Crystal, Space group, Case, Functional, Shear modulus of elasticity [GPa], Young modulus [GPa]
PtF2, No. 61, -, r²SCAN, 23, 65
SrAgSb, No. 194, spin-restricted, r²SCAN, 30, 75
PbB2O3F2, P31m, -, r²SCAN+rVV10, 65.1, 155
YCoC2, No. 38, -, r²SCAN, 103, 258
Ti2Nb7Ga, No. 123, -, PBE, 25, 72
chalcopyrite TlAgTe2, -, -, r²SCAN+rVV10, 12, 32
AgCuO2, No. 12, -, r²SCAN+rVV10, 21, 57
Ni5ZnAl2, Pmm2, -, r²SCAN, 58, 158